We ran TASK on Ca6Ge2O [Fm-3m, #225] and found that its calculated energy band gap is 1.10 eV.